We ran r2SCAN meta-GGA on CaPd2Zn3 (P6/mmm) (remark: metallic, and in good metals electrons carry most of the heat) and found that its B/G is 2.39, its speed of longitudinal sound waves is 4.59 km/s, its vt is 2.38 km/s, its average acoustic velocity is 2.66 km/s, its Debye temp. is 306 K and its minimum lattice thermal conductivity is 0.78 W m⁻¹ K⁻¹.

We ran r2SCAN meta-GGA on Sc3Mg2Cu2 (Cmmm) (remark: metallic, and in good metals electrons carry most of the heat) and found that its B/G is 2.84, its speed of longitudinal sound waves is 4.91 km/s, its vt is 2.41 km/s, its average acoustic velocity is 2.70 km/s, its Debye temp. is 296 K and its minimum lattice thermal conductivity is 0.74 W m⁻¹ K⁻¹.

We ran r2SCAN meta-GGA on Rh4CuIn3 (P4/mmm) (remark: metallic, and in good metals electrons carry most of the heat) and found that its B/G is 2.48, its speed of longitudinal sound waves is 5.00 km/s, its vt is 2.56 km/s, its average acoustic velocity is 2.87 km/s, its Debye temp. is 342 K and its minimum lattice thermal conductivity is 0.90 W m⁻¹ K⁻¹.

When Sc3MnPd12 (P4/mmm) is calculated with r2SCAN meta-GGA (remark: metallic, and in good metals electrons carry most of the heat), the B/G is 2.80, the speed of longitudinal sound waves is 4.89 km/s, the vt is 2.40 km/s, the average acoustic velocity is 2.70 km/s, the Debye temp. is 322 K and the minimum lattice thermal conductivity is 0.87 W m⁻¹ K⁻¹.

When NaAl(SeO4)2 (C2/m) is calculated with r2SCAN meta-GGA, the B/G is 1.32, the speed of longitudinal sound waves is 5.05 km/s, the vt is 3.10 km/s, the average acoustic velocity is 3.42 km/s, the Debye temp. is 437 K and the minimum lattice thermal conductivity is 1.2 W m⁻¹ K⁻¹.

When LaAgZn2Al (Imm2) is calculated with r2SCAN meta-GGA (remark: metallic, and in good metals electrons carry most of the heat), the B/G is 2.51, the speed of longitudinal sound waves is 4.24 km/s, the vt is 2.17 km/s, the average acoustic velocity is 2.43 km/s, the Debye temp. is 264 K and the minimum lattice thermal conductivity is 0.64 W m⁻¹ K⁻¹.

We ran r2SCAN+rVV10 on BiAlO3 (R-3) and found that its B/G is 1.38, its speed of longitudinal sound waves is 3.85 km/s, its vt is 2.33 km/s, its average acoustic velocity is 2.58 km/s, its Debye temp. is 318 K and its minimum lattice thermal conductivity is 0.81 W m⁻¹ K⁻¹.

We ran r2SCAN meta-GGA on monocalcium silicate (CaSiO3) (C2/c) and found that its B/G is 1.82, its speed of longitudinal sound waves is 6.71 km/s, its vt is 3.78 km/s, its average acoustic velocity is 4.20 km/s, its Debye temp. is 539 K and its minimum lattice thermal conductivity is 1.5 W m⁻¹ K⁻¹. Experiment gives CaSiO3 (wollastonite, P-1) a longitudinal speed of sound of 7.48 km/s, a transverse speed of sound of 4.26 km/s and a Debye temperature of 594 K (from elastic constants).